DFT results

r2SCAN+rVV10 gives wurtzite GaN containing 16.7 at.% boron relative to total cations (ε = +1% (biaxial), (0001) film, Ga40B8N48 SQS supercell, collective wurtzite-to-wurtzite inversion via the layered-hexagonal geometry) (remark: not checked against measurements) an energy barrier for polarization reversal of 394.3 meV per formula unit and an energy of the switched state relative to the initial state, with the dopant sites unchanged of 1.5 meV per formula unit. r²SCAN predicts that polar orthorhombic (Pca21) HfO2 with Ni on 3.12% of the cation sites and compensating vacancies on 1.56% of the O sites (stress-free, one quasi-random Hf31NiO63 cell, lowest unconstrained path found for polarization reversal in 32 formula units) (remark: not checked against measurements) has an energy barrier for polarization reversal of 62.0 meV per formula unit. r²SCAN gives polar orthorhombic (Pca21) Hf0.5Zr0.5O2 with uncompensated vacancies on 1.56% of the O sites (stress-free, one quasi-random Hf16Zr16O63 cell, uniform polarization reversal with the polar and spacer layers swapping roles) (remark: not checked against measurements) an energy barrier for polarization reversal of 60.0 meV per formula unit, an energy of the switched state relative to the initial state, with the dopant sites unchanged of 8.2 meV per formula unit and a switched charge density along c divided by two (Ps) of 52.2 μC/cm2. LDA gives o-Hf0.25Zr0.75O2 (Pca2₁, polar) with 3.12% of O sites vacant and uncompensated (zero stress, single Zr24Hf8O62 SQS, homogeneous polarization switching via Pbcm, O ions crossing the cation planes) (remark: not checked against measurements) an energy barrier for polarization reversal of 112.8 meV per formula unit, an energy of the switched state relative to the initial state, with the dopant sites unchanged of 3.4 meV per formula unit and a switched charge density along c divided by two (Ps) of 64.2 μC/cm2. PBEsol gives (Be, Sn)-codoped w-GaN with Be on 16.7% and Sn on 16.7% of cation sites (unstressed, one Ga32Be8Sn8N48 SQS, +P to −P along the lowest unconstrained path located, 48 f.u. switched) (remark: not checked against measurements) an energy barrier for polarization reversal of 95.5 meV per formula unit. r²SCAN predicts that wurtzite ZnO containing 50 at.% beryllium relative to total cations (unstressed, one Zn24Be24O48 SQS, +P to −P along the lowest unconstrained path located, 48 f.u. switched) (remark: not checked against measurements) has an energy barrier for polarization reversal of 33.9 meV per formula unit. r2SCAN+rVV10 predicts that polar orthorhombic (Pca21) HfO2 with Mg on 3.12% of the cation sites and compensating vacancies on 1.56% of the O sites ((111) film, -3% biaxial strain, Hf31MgO63 SQS cell, homogeneous polarization switching with polar and spacer layers interchanged) (remark: not checked against measurements) has an energy barrier for polarization reversal of 50.2 meV per formula unit, an energy of the switched state relative to the initial state, with the dopant sites unchanged of 30.9 meV per formula unit, a switched charge density along c divided by two (Ps) of 56.1 μC/cm2 and a spontaneous polarisation normal to the film surface, Ps,⊥ of 33.9 μC/cm2. PBEsol gives cation-deficient wurtzite Zn0.67Mg0.33O with 6.25% of cation sites vacant to compensate Ga on 12.5% of cation sites (zero external stress, single Zn23Mg16Ga6O48 SQS cell, concerted ferroelectric switching via layered hexagonal geometry) (remark: not checked against measurements) an energy barrier for polarization reversal of 28.5 meV per formula unit and an energy of the switched state relative to the initial state, with the dopant sites unchanged of 14.4 meV per formula unit. LDA gives wurtzite AlN with Zr on 18.8% of the cation sites and compensating vacancies on 6.25% of the cation sites (stress-free, one quasi-random Al36Zr9N48 cell, lowest unconstrained path found for polarization reversal in 48 formula units) (remark: not checked against measurements) an energy barrier for polarization reversal of 60.2 meV per formula unit. LDA gives polar orthorhombic (Pca21) ZrO2 with Al on 6.25% of the cation sites and compensating vacancies on 1.56% of the O sites (uniform cation-plane-crossing switching path through Pbcm (oxygen crosses), (001) film, ε_biax = -1%, one quasirandom Zr30Al2O63 cell) (remark: not checked against measurements) an energy barrier for polarization reversal of 120.0 meV per formula unit, an energy of the switched state relative to the initial state, with the dopant sites unchanged of 16.6 meV per formula unit and a switched charge density along c divided by two (Ps) of 71.9 μC/cm2. LDA predicts that polar orthorhombic (Pca21) ZrO2 with Sn on 6.25% of the cation sites (stress-free, one quasi-random Zr30Sn2O64 cell, lowest unconstrained path found for polarization reversal in 32 formula units) (remark: not checked against measurements; the saddle is unconfirmed) has an energy barrier for polarization reversal of 33.0 meV per formula unit. LDA gives ZrO2:(Ta,N) in the polar Pca2₁ phase, 3.12% cation-site Ta and 1.56% anion-site N (zero stress, single Zr31TaO63N SQS, homogeneous polarization switching via Pbcm, O ions crossing the cation planes) (remark: not checked against measurements) an energy barrier for polarization reversal of 129.9 meV per formula unit, an energy of the switched state relative to the initial state, with the dopant sites unchanged of 2.9 meV per formula unit and a switched charge density along c divided by two (Ps) of 66.1 μC/cm2. LDA gives wurtzite AlN containing 8.33 at.% gadolinium relative to total cations ((0001) film, equibiaxial strain +1%, one SQS realization (Al44Gd4N48), lowest unconstrained path found for polarization switching in 48 f.u.) (remark: not checked against measurements) an energy barrier for polarization reversal of 70.0 meV per formula unit. r2SCAN+rVV10 gives polar orthorhombic (Pca21) HfO2 with Mg on 3.12% of the cation sites and compensating vacancies on 1.56% of the O sites (stress-free, one quasi-random Hf31MgO63 cell, uniform polarization reversal with the polar and spacer layers swapping roles) (remark: not checked against measurements; another path to the same state is lower) an energy barrier for polarization reversal of 100.2 meV per formula unit. r2SCAN+rVV10 predicts that ZrO2 (polar orthorhombic, No. 29) doped with Gd and Ta on 12.5% and 12.5% of the cation sites respectively (all stresses relaxed to zero, one SQS model Zr24Gd4Ta4O64, homogeneous (not domain-wall) switching with polar and spacer layers swapped) (remark: not checked against measurements) has an energy barrier for polarization reversal of 25.3 meV per formula unit, an energy of the switched state relative to the initial state, with the dopant sites unchanged of -9.0 meV per formula unit and a switched charge density along c divided by two (Ps) of 52.0 μC/cm2. r²SCAN gives polar orthorhombic ZrO2 (space group 29) with a cation-site Ce fraction of 6.25% (zero stress, single Zr30Ce2O64 SQS, homogeneous polarization switching via Pbcm, O ions crossing the cation planes) (remark: not checked against measurements) an energy barrier for polarization reversal of 142.1 meV per formula unit, an energy of the switched state relative to the initial state, with the dopant sites unchanged of -0.1 meV per formula unit and a switched charge density along c divided by two (Ps) of 69.7 μC/cm2. LDA gives wurtzite AlN containing 50 at.% lutetium relative to total cations (zero external stress, single Al24Lu24N48 SQS cell, concerted ferroelectric switching via layered hexagonal geometry) (remark: not checked against measurements) an energy barrier for polarization reversal of 77.5 meV per formula unit, an energy of the switched state relative to the initial state, with the dopant sites unchanged of 3.7 meV per formula unit and a switched charge density along c divided by two (Ps) of 88.3 μC/cm2. LDA predicts that polar orthorhombic HfO2 (space group 29) with a cation-site Ti fraction of 9.38% (zero stress, single Hf29Ti3O64 SQS, homogeneous polarization switching via the tetragonal phase) (remark: not checked against measurements; the tetragonal structure is distorted) has an energy barrier for polarization reversal of 69.6 meV per formula unit, an energy of the switched state relative to the initial state, with the dopant sites unchanged of 2.0 meV per formula unit and a switched charge density along c divided by two (Ps) of 57.6 μC/cm2. r²SCAN gives wurtzite Ga0.75Sc0.25N containing 4.17 at.% yttrium relative to total cations (unstressed, one Ga34Sc12Y2N48 SQS, +P to −P along the lowest unconstrained path located, 48 f.u. switched) (remark: not checked against measurements) an energy barrier for polarization reversal of 82.1 meV per formula unit. HSE06 on r2SCAN+rVV10 geometries gives (Ca, Hf)-codoped w-Al0.67Sc0.33N with Ca on 2.08% and Hf on 2.08% of cation sites (zero external stress, single Al30Sc16HfCaN48 SQS cell, concerted ferroelectric switching via layered hexagonal geometry) (remark: not checked against measurements) an energy barrier for polarization reversal of 75.4 meV per formula unit. r2SCAN+rVV10 gives polar orthorhombic (Pca21) HfO2 with Ca on 6.25% of the cation sites and compensating vacancies on 3.12% of the O sites (zero stress, single Hf30Ca2O62 SQS, homogeneous polarization switching via the tetragonal phase) (remark: not checked against measurements; the tetragonal structure is distorted) an energy barrier for polarization reversal of 57.9 meV per formula unit, an energy of the switched state relative to the initial state, with the dopant sites unchanged of 41.9 meV per formula unit and a switched charge density along c divided by two (Ps) of 44.6 μC/cm2. r²SCAN gives wurtzite Al0.67Sc0.33N with Ga on 8.33% of the cation sites ((0001) film at +3% biaxial strain, one quasi-random Al28Sc16Ga4N48 cell, lowest unconstrained path found for polarization reversal in 48 formula units) (remark: not checked against measurements) an energy barrier for polarization reversal of 46.9 meV per formula unit. PBEsol gives wurtzite AlN containing 33.3 at.% gadolinium relative to total cations ((0001) film, equibiaxial strain -3%, one SQS realization (Al32Gd16N48), lowest unconstrained path found for polarization switching in 48 f.u.) (remark: not checked against measurements; the path passes a structure below both polar states) an energy barrier for polarization reversal of 19.8 meV per formula unit. PBEsol predicts that wurtzite AlN containing 83.3 at.% gallium relative to total cations (zero external stress, single Ga40Al8N48 SQS cell, concerted ferroelectric switching via layered hexagonal geometry) (remark: not checked against measurements) has an energy barrier for polarization reversal of 437.6 meV per formula unit and an energy of the switched state relative to the initial state, with the dopant sites unchanged of 0.0 meV per formula unit.